DFT results

LDA on rescaled PBEsol geometries gives NTi (243) (space group Fm3̄m) (unreconstructed, vicinal to Ti-terminated (111), second-lowest-energy step-edge termination (PBEsol, midway chemical potentials), least-coordinated atom Ti with 2 neighbours, stoichiometric) (remark: not checked against measurements) a work function Φ of 4.06 eV. Experimentally, NTi (Fm-3m) has a work function of 3.74 eV. r2SCAN+rVV10 on rescaled PBEsol geometries predicts that the (5 1̄ 1) face of Co (space group Fm3̄m) (miscut from (100), without reconstruction) (remark: not checked against measurements) has a work function Φ of 4.44 eV.